Calculated properties

Calculations on a neutral niobium monovacancy (site 1 of 2) in TiNb4WC4 (titanium niobium tungsten carbide) (space group P-1) (30-atom cell) with r2SCAN yield a mean outward shift of the defect site's first shell of neighbours of 0.004 Å and a largest shift of a host atom of 0.088 Å.

Calculations on a (100)-oriented slab of SrPd2Si2 (strontium palladium silicide) (about 8 Å thick, with Pt for the outermost Pd) with LDA yield a work function of 4.1 eV.

Calculations on Na3PuO4 (sodium plutonium oxide) (space group Fmmm) with LDA+U yield a largest spin moment on one atom of 3.540 μB.

With PBEsol, we obtain for the (001) facet of GdP5 (gadolinium phosphide) (space group P21/m) (5.2 Å film) (remark: doubtful: the cells may differ in a second way, such as a distortion that only some of them made, so their differences needn't come from the stated change) a work function of 4.8 eV.

Calculations on Mg6Se4TeS (space group Cm) with r2SCAN yield a transverse speed of sound in a polycrystal of 2.341 km/s and an elastic Debye temperature of 261.9 K.

Calculations on Sb substituting for Ni in Ni2In3 (space group P-3m1) (1 in 12) with r2SCAN yield a density of states within about 0.4 eV of the Fermi level of 0.283 states/eV per atom.

With PBEsol, we obtain for Bi4YIn3O12 (bismuth yttrium indium oxide) (space group P1) an onset of strong absorption (10 per μm) of 3.103 eV, a reflectance at 589 nm of 21.39 %, a refractive index at 589 nm of 2.720, an extinction coefficient at 589 nm of 0.000, a refractive index at 193 nm of 1.936 and an extinction coefficient at 193 nm of 1.617.

Calculations on CuAg2InTiSe4 (space group P-42m) with rMS-RPBEl (remark: doubtful: the cell and its end members may not have kept one structure) yield an energy of mixing from Ag3InTiSe4 and Cu3InTiSe4 in the P-43m structure of -18.98 meV/atom.

Calculations on the (11-20) facet of MgCd3STe3 (space group P3m1) (11.1 Å film) with HSE06 yield a surface energy of 0.2 J/m2.

Calculations on the (001) facet of EuNiSi2 (europium nickel silicide) (space group Cmcm) (8.0 Å film) with optB86b-vdW+U (remark: not the ground state) yield a magnetic moment of 1.8 μB/atom.

Calculations on the (11-20) surface of TiNbC (space group R3m) (6.2 Å film) with r2SCAN yield a density of states within about 0.2 eV of the Fermi level of 0.875 states/eV per atom.

Calculations on tellurium-site bromine (site 3 of 6) in BiInSb2Te6 (space group Cm) (1 in 18) with LDA (remark: doubtful: it includes the strain energy of another functional's geometry) yield a substitution energy of -0.8 eV.

With r2SCAN+rVV10, we obtain for the Mg-Sc-Ni compound MgSc2Ni (space group P4/mmm) a density of states within about 0.2 eV of the Fermi level of 0.694 states/eV per atom and a mean Fermi velocity of 3.790 10⁵ m/s.

Calculations on Fe3CoB4 (iron cobalt boride) (space group Cm) with LDA yield a density of states within about 0.4 eV of the Fermi level of 0.870 states/eV per atom, a spin polarisation near the Fermi level of -32.07 % and a largest spin moment on one atom of 0.741 μB.

Calculations on the (10-10) facet of Mg-La-Pd compound MgLaPd (space group P-62m) (13.2 Å film) with PBEsol yield a density of states within about 0.2 eV of the Fermi level of 0.845 states/eV per atom.

Calculations on calcium-site barium in CaCu3O4 (calcium copper oxide) (space group Cmmm) (1 in 4) with PBEsol (remark: doubtful) yield a substitution energy of 0.6 eV.